According to HSE06 at r²SCAN's lattice, the As-H pair (As_C–Hᵢ) in cubic diamond (C) (charge 0, C3v symmetry, local vibrational mode: the 2nd highest of 2, 2-fold degenerate) has a harm. freq. of 1914 cm⁻¹.
At the HSE06 on r²SCAN+rVV10 geometries level, (Li, B)-codoped w-ZnO with Li on 16.7% and B on 16.7% of cation sites (stress-free, one quasi-random Zn32Li8B8O48 cell, uniform polarization reversal through the layered hexagonal structure) (remark: not checked against measurements) shows a ΔEsw (switching barrier) of 173.9 meV per formula unit.
At the transition-state theory on rev-vdW-DF2//r²SCAN+rVV10 level, the reaction SiH2(NEt2)2 → SiH(NEt2)2* + H* (SiH2(NEt2)2 = bis(diethylamino)silane) at a full inhibitor layer of butanethiol (bound by BuSH → C4H9S* + ½ H2; 5.9 per nm²), less one molecule per cell, on bare (110) face of molybdenum (1.54 nm² cell, gas at 10 Pa) (remark: not checked against measurements; from a constrained structure, not a true saddle; the final products' energy is unknown; with estimated vibrations) shows a log10 of the site-normalized net reaction rate in s⁻¹ at 150 °C, with competing channels neglected of -59.6, a log10 of the site-normalized net reaction rate in s⁻¹ at 250 °C, with competing channels neglected of -48.8 and a log10 of the site-normalized net reaction rate in s⁻¹ at 350 °C, with competing channels neglected of -41.5.
At the PBEsol level, a single Ir adatom at an A-type step on Ir(111) with Ti in every other edge site (remark: the same calculation in r2SCAN+rVV10 missed its lab check on metal adatoms; the added element's arrangement is assumed) shows an adsorption energy at the step foot, relative to the free atom (negative = bound) of -8.005 eV.
According to PBEsol on r²SCAN+rVV10 geometries, the short-circuited Mo(110)/Pca2_1-Hf₀.₅Zr₀.₅O₂(001)/Mo(110) heterostructure (8 cation planes thick, ordered alloy, bcc Mo strained to fit the film, abrupt single-domain model, polarization counted from cubic fluorite, with 1/6 O removed for each outermost cation at its top interface, polarized toward the top interface) (remark: not checked against measurements; includes any change in the interface's reconstruction) has a formation energy of the O-deficient interface from the stoichiometric one, referenced to O₂ at 0 K without correction of 4.01 eV per O removed.
According to ωB97M-V//ωB97X-D3(BJ), gaseous RuFCl3 (name: trichlorofluororuthenium) (remark: a ground state's spin is unsure) has an electronic energy of the triplet state with respect to the singlet state of 0.21 eV and an electronic energy of the quintet relative to the singlet of 0.23 eV.
At the r2SCAN level, In-doped layered hexagonal Al₀.₈₃Sc₀.₁₇N (12.5% of cation sites, layers held flat) (stress-free, one quasi-random Al34Sc8In6N48 cell) (remark: not checked against measurements) shows an E − Ewz of 204.3 meV per formula unit.
According to HSE06, O-site F in amorphous Ga-Zn mixed oxide ([Ga]:[Zn] = 1:2) (at an O site originally bonded to Ga at 1.82 Å, Zn at 1.92 Å, Zn at 1.99 Å, Fermi level at the conduction band minimum, against ½F2 and ½O2) (remark: a learned potential made the glass; not checked against measurements; one site in one model; includes a lasting rearrangement of the glass) has an E_form, charge state -1 of 0.66 eV.